dissociative electron attachment to gas-phase TaH2Cl yielding Cl⁻ and TaH2 by r2SCAN-D4//ωB97X-D3(BJ) (remark: not checked against measurements; a ground state's spin is unsure) → thermodynamic threshold energy at 0 K 1.70 eV
the gas-phase dissociative electron attachment e⁻ + HfCl2(NEtMe) → HfCl2⁻ + NEtMe by PBE0-D3(BJ)//ωB97X-D3(BJ) (remark: not checked against measurements) → thermodynamic threshold energy at 0 K 2.79 eV
gas-phase dissociative ionization e⁻ + Ni(NMe2) → Ni + NMe2⁺ + 2 e⁻ by CCSD(T)//ωB97X-D3(BJ) (remark: not checked against measurements; spin-contaminated; a ground state's spin is unsure; the ion is taken intact, though it has a lower isomer) → thermodynamic threshold energy at 0 K 11.38 eV
gas-phase ion-pair formation e⁻ + Rh(allyl)(CO) → Rh(allyl)⁻ + CO⁺ + e⁻ by CCSD(T)//ωB97X-D3(BJ) (remark: not checked against measurements) → thermodynamic threshold energy at 0 K 15.61 eV
SiCl2⁻ + SiCl3 channel of dissociative attachment to Si(SiCl3)Cl2 in the gas phase by r2SCAN-D4//ωB97X-D3(BJ) (remark: not checked against measurements) → thermodynamic threshold energy at 0 K 0.32 eV
gas-phase dissociative ionization e⁻ + Mo(NtBu)(NMe2) → Mo(NMe2) + NtBu⁺ (rearranged) + 2 e⁻ by r2SCAN-D4//ωB97X-D3(BJ) (remark: not checked against measurements) → thermodynamic threshold energy at 0 K 10.52 eV
the gas-phase dissociative electron attachment e⁻ + i-C3F7OCH3 → CH3OCFCF3 + CF3⁻, parent molecule: heptafluoroisopropyl methyl ether by PBE0-D3(BJ)//ωB97X-D3(BJ) (remark: not checked against measurements) → thermodynamic threshold energy at 0 K 1.98 eV
HfCl4⁻ + NH3 channel of dissociative attachment to HfCl4(NH3) in the gas phase by PBE0-D3(BJ)//ωB97X-D3(BJ) (remark: not checked against measurements) → thermodynamic threshold energy at 0 K -0.17 eV
gas-phase electron-impact dissociative ionization e + CrO2Cl(NH2) → CrOCl(NH2)⁺ + O + 2e by PBE0-D3(BJ)//ωB97X-D3(BJ) (remark: not checked against measurements; the double hybrid and the other functionals disagree) → thermodynamic threshold energy at 0 K 13.20 eV
gas-phase electron-impact dissociative ionization e + IrOBr → IrO⁺ + Br + 2e by CCSD(T)//ωB97X-D3(BJ) (remark: not checked against measurements; some of this molecule's thresholds have a large triples correction; spin-contaminated) → thermodynamic threshold energy at 0 K 12.97 eV
electron-induced dipolar dissociation of gaseous AsF2Br into Br⁻ and AsF2⁺ by ωB97M-V//ωB97X-D3(BJ) (remark: not checked against measurements) → thermodynamic threshold energy at 0 K 8.56 eV
gas-phase dissociative ionization e⁻ + GaEt2Cl → GaEt2 + Cl⁺ + 2 e⁻ by ωB97M-V//ωB97X-D3(BJ) (remark: not checked against measurements) → thermodynamic threshold energy at 0 K 17.72 eV
the gas-phase ion-pair formation e⁻ + HfCp2(OMe) → HfCp(OMe)⁺ + Cp⁻ + e⁻ by PBE0-D3(BJ)//ωB97X-D3(BJ) (remark: not checked against measurements) → thermodynamic threshold energy at 0 K 8.42 eV
gas-phase dissociative ionization e⁻ + [AlMe2Cl]2 → AlMe2Cl⁺ + AlMe2Cl + 2 e⁻ by B2GP-PLYP-D3(BJ)//ωB97X-D3(BJ) (remark: not checked against measurements) → thermodynamic threshold energy at 0 K 10.78 eV
gas-phase dissociative electron attachment e⁻ + RhCp(CO)(CNMe) → RhCp(CO)⁻ + CNMe, CNMe: methyl isocyanide by PBE0-D3(BJ)//ωB97X-D3(BJ) (remark: not checked against measurements) → thermodynamic threshold energy at 0 K 0.96 eV
gas-phase electron-impact dissociative ionization e + WHF3 → WHF2⁺ + F + 2e by r2SCAN-D4//ωB97X-D3(BJ) (remark: not checked against measurements) → thermodynamic threshold energy at 0 K 13.79 eV